DFT results

Formula, Space group, System, Theory, Remark, Result
Al₂Li₃La, "P6/mmm, hexagonal", -0.5% uniaxial strain parallel to [112̄0], revTPSS, "doubtful: the cells may differ in a second way, such as a distortion that only some of them made, so their differences needn't come from the stated change", density of states within about 0.2 eV of the Fermi energy 0.841 states/eV per atom
Zr₃Te₂, "I4/mmm, tetragonal", -1.5% (001) biaxial strain, rev-vdW-DF2, -, density of states within about 0.2 eV of the Fermi energy 0.618 states/eV per atom; E(ε) − E(0) 6.895 meV per atom; mean in-plane normal stress in the tension-positive convention -2.889 GPa
IrCr₅, "P4/mmm, tetragonal", under 2 GPa, r2SCAN meta-GGA, doubtful, density of states within about 0.2 eV of the Fermi energy 0.541 states/eV per atom; electron spin polarization in an energy window around EF 58.43 %; largest atomic spin magnetic moment 1.971 Bohr magnetons
MnGaAl, P42/mmc, -, DFT-LDA, -, density of states within about 0.2 eV of the Fermi energy 0.584 states/eV per atom; electron spin polarization in an energy window around EF 3.00 %; largest atomic spin magnetic moment 1.367 Bohr magnetons
ScB₃N₄, "Imm2, orthorhombic", -, rev-vdW-DF2, -, density of states within about 0.2 eV of the Fermi energy 0.208 states/eV per atom
Ga₅Cu₃Ru, "I4̄m2, tetragonal", -, DFT-LDA, -, density of states within about 0.2 eV of the Fermi energy 0.428 states/eV per atom
ZrHf₄BN₄, "I4/m, tetragonal", -, revTPSS, -, density of states within about 0.2 eV of the Fermi energy 0.248 states/eV per atom
NbTiVS₆, "Cm, monoclinic", -, vdW-DF-cx, -, density of states within about 0.2 eV of the Fermi energy 0.565 states/eV per atom; electron spin polarization in an energy window around EF -0.11 %; largest atomic spin magnetic moment 0.951 Bohr magnetons